VPd2Cu [Fmmm], substitutional Nb impurity at the vanadium site (Nb_V), 1 in 8 by DFT (PBEsol) -> density of states within about 0.4 eV of the Fermi level 0.757 states/eV per atom, spin polarisation near the Fermi level 4.61 %, net spin moment of the cell 0.532 μB, largest spin moment on one atom 1.224 μB
ordered Y3Sc0.5Ga0.5N4 [R-3m], substitutional Si impurity at the N site (SiN) (site 2 of 4), 1 in 24 by PET-OMat-S (machine-learned potential) -> substitution energy 5.81 eV
Ti2Sn3S8Se2 [P3m1] by HSE06+D3(BJ) -> calculated widest gap near the Fermi level 0.658 eV, calculated gap between filled and empty levels 0.658 eV
Pt3SSe3Te2 [Cm], neutral Se-on-Te antisite (site 1 of 2), 27-atom cell by r²SCAN+D3(BJ) -> density of states within about 0.4 eV of the Fermi level 0.216 states/eV per atom